When AgIn3 in I4/mmm is calculated with SevenNet-l3i5 (machine-learned potential), the ΔEf is 0.0 eV/atom.

We ran MACE-MPA-0 (machine-learned potential) on Ba2SrZr3O9 in Cmmm and found that its ΔEf is -3.4 eV/atom.

When NaScNb2O6 in P4/mmm is calculated with PBE, the ΔEf is -2.5 eV/atom.

We ran MS2 on ScGaN2 in P4/mmm (remark: doubtful: it includes the strain energy of another functional's geometry) and found that its ΔEf is -1.0 eV/atom.

When lutetium niobate in Cmmm is calculated with RPBE (remark: doubtful: it includes the strain energy of another functional's geometry), the ΔEf is -2.9 eV/atom.

We ran MACE-MPA-0 (machine-learned potential) on PbGeO2Te in I4mm and found that its ΔEf is -0.8 eV/atom.

When HAsS3 in R-3 is calculated with PBE+D3(BJ), the ΔEf is 0.2 eV/atom.

When Ge2SSe in P4/mmm is calculated with PBE (remark: doubtful: it includes the strain energy of another functional's geometry), the ΔEf is -0.2 eV/atom.